First-principles data

a (110)-oriented Li3PS2Se2 surface (space group Fmm2, no. 42) (8.7 Å film) was studied in PET-OMAD-S (machine-learned potential), where its surface energy per unit area equals 0.30 J m-2.